Simulation summary

Q: What does r2SCAN-D4//ωB97X-D3(BJ) give for the gas-phase ion-pair formation e⁻ + ZnMe(OSiH3) → ZnMe⁺ + SiH3O⁻ + e⁻ (remark: not checked against measurements)?
A: The thermodynamic energy threshold E_thr at 0 K is 8.86 eV.

Task: estimate the optB88-vdW//r2SCAN+rVV10 result for HfCl4 adsorbed on a full inhibitor layer of iodoethane (bound by EtI → C2H5* + I*; 2.7 per nm²) on Cu(111) (clean surface) (A = 1.48 nm² per cell) (remark: not checked against measurements; the inhibitors move aside, over an unknown barrier).
Answer: molecular adsorption energy (negative if bound) -0.51 eV

Q: What does HSE06 ΔSCF on r2SCAN+rVV10 geometries give for an F atom (bonded to B, and to Al of the surface; one of 2 alike) of intact adsorbed BF3 on a-Al₂O₃ (7.2 F/nm²) (adsorbed at an areal density of 0.90/nm²) (remark: its lab check passed, but had no case like this; one small patch, and a learned potential made the glass; the surface is metastable, as it has a lower form; a bond of the surface opens)?
A: The F 1s binding energy (referenced to the vacuum level of the adsorbate-free surface, calibrated to one measured line) is 693.46 eV.

Task: estimate the r2SCAN+rVV10 result for Hf₀.₅Zr₀.₅O₂:Cd (Pca2₁, 3.12% cation-site substitution, 1.56% of O sites vacant for charge balance) (σ = 0, one Zr₁₆Hf₁₅CdO₆₃ SQS supercell, coherent polarization reversal with polar/spacer layer exchange) (remark: the band's highest image may be no saddle; another path to the same state is lower).
Answer: transition-state volume per cation 36.19 Å^3 and calculated band-gap energy (at the transition state) 3.63 eV

Q: What does DD-RSH-CAM give for a hydrogen interstitial in fluorite ceria (remark: not checked against measurements)?
A: The PL band width W(300 K) for hole capture by the 0 state is 0.65 eV.

Q: What does detailed balance with unit sticking on r2SCAN+rVV10//rev-vdW-DF2 give for atomic Br adsorbed on N-terminated ε-TaN(10-11) (remark: the same calculation in rev-vdW-DF2 missed its lab check on binding energies)?
A: The log10 k_des(200 °C) in s⁻¹ is -33.6, the log10 k_des(300 °C) in s⁻¹ is -25.3 and the log10 k_des(400 °C) in s⁻¹ is -19.5.

Task: estimate the r2SCAN+rVV10 result for the reaction O-H* + TiCl4 → O-TiCl3* + HCl (first ligand exchange) on amorphous InGaZnO₄ surface bearing 6.9 OH groups per nm² (A = 1.16 nm² per surface cell) (remark: one patch of a glass that a learned potential made; other bonds change too).
Answer: R(H-Cl) in the transition-state geometry, new bond 1.38 Å, R(Ti-O) in the transition-state geometry, new bond 1.84 Å, d(O–H) at the TS (bond cleaved) 1.53 Å, d(Ti–Cl) at the TS (bond cleaved) 2.76 Å and lower bound on the TS imaginary frequency 268 cm-1

Task: estimate the r2SCAN-D4//ωB97X-D3(BJ) result for the gas-phase ion-pair formation e⁻ + Rh(allyl)2 → Rh(allyl)⁺ + allyl⁻ + e⁻ (remark: not checked against measurements).
Answer: thermodynamic energy threshold E_thr at 0 K 9.23 eV